SevenNet-0 (machine-learned potential) predicts that Ag2ZnPbSe4 in No. 82 (remark: without LO-TO splitting) has a highest-frequency Γ mode without LO–TO splitting of 178 cm-1.

GGA-PBEsol predicts that Cd6ZnS2Se5 in No. 160 has a lowest zone-center optical phonon frequency (negative if imaginary) of 19.58 cm-1.

DFT-LDA gives K2YBiS4 in P2/m a formation enthalpy of -1.60 eV atom⁻¹.

r2SCAN meta-GGA predicts that CsNaMg2Sb2 in No. 99 has an atomic volume of 34.7 Å³ per atom.